Computed values

formula  symmetry  case  functional  remark  result
SnGe3  P-3m1  (10-10) surface, 7.2 Å film, hydrogen-capped  GGA-PBEsol  -  ionization energy 4.39 eV
Y3NbO7  Cmcm  -  GGA-PBEsol  -  formation energy -3.45 eV/atom
In2PSb  P3m1  under +0.5% of biaxial strain in the (0001) plane  RPBE  -  density of states within about 0.4 eV of the Fermi level 0.045 states/eV per atom
Fe2BaPAs  I4mm  (100) surface, 7.7 Å film  r²SCAN  doubtful  density of states within about 0.2 eV of the Fermi level 1.217 states/eV per atom
Te6O11Br2  Cmcm  -  HSE06+D3(BJ)-ATM  -  theoretical widest gap near the Fermi level 3.612 eV; theoretical gap between filled and empty levels 3.612 eV
Ga5P4As  Imm2  (100) surface, 7.9 Å film  GGA-PBE  -  ionization energy 5.28 eV
RuSc  -  (110)-oriented slab, about 9 Å thick  r²SCAN  -  density of states within about 0.2 eV of the Fermi level 0.807 states/eV per atom
layered TiLiO2  -  (11-20) surface, 8.6 Å film  DFT-LDA  -  density of states within about 0.2 eV of the Fermi level 0.396 states/eV per atom